Si(100)-(2×1), with one H on each dimer atom versus amorphous SiO2 with 4.1 OH per nm², initial uptake of (1,3-cyclohexadiene)(p-cymene)ruthenium with no inhibitor, precursor at 10 Pa; transition-state theory on r2SCAN+rVV10 (no better than guessing on published processes) (remark: this method missed its lab check on sticking probabilities; first steps on ideal surfaces, not a film's selectivity; one patch of a glass that a learned potential made; the limits are for a further step that takes 1 s or no time; the slab has a lower form; this approach missed its lab check on selectivity; uptake on H-terminated Si is rough; uptake on SiO2 may be too low); lower limit of log10 of the uptake rate on H-terminated Si over that on SiO2 (150 °C): -13.4; lower limit of log10 of the uptake rate on H-terminated Si over that on SiO2 (250 °C): -10.5; lower limit of log10 of the uptake rate on H-terminated Si over that on SiO2 (350 °C): -8.7; upper limit of log10 of the uptake rate on H-terminated Si over that on SiO2 (150 °C): -1.9; upper limit of log10 of the uptake rate on H-terminated Si over that on SiO2 (250 °C): 1.3; upper limit of log10 of the uptake rate on H-terminated Si over that on SiO2 (350 °C): 3.5